Computed values

2H-MoS2 in P63/mmc, fluorine on the sulfur site (F_S), 2H polytype, at the measured lattice, charge -1, atom: Mo with 1 F at 2.16 Å and 5 S at 2.39 to 2.41 Å, 2.2 Å from the defect
functional: r2SCAN ΔSCF
remark: such values missed their lab check, which had only other elements
Mo 3d core-level binding energy shift from the defect-free crystal: -0.33 eV
initial-state term of ΔEB(Mo 3d) (defective minus perfect crystal): -0.22 eV
screening contribution to the Mo 3d binding-energy shift with respect to the pristine crystal: -0.11 eV